Calculated properties

## Cr(C2HO4)(H2O)4²⁺ (aq), octahedral, quartet, ligand bound by 2 carboxyl O, protonated at carboxyl O; ligand, in any protonation state: oxalate
B3LYP-D4/C-PCM with 12 explicit outer waters results
mean chromium–carboxyl oxygen bond length: 1.996 Å
mean Cr–O(H2O) bond length: 1.994 Å
number of hydrogen bonds donated to outer-sphere water molecules: 9
number of hydrogen bonds donated to the solute by outer-shell water molecules: 2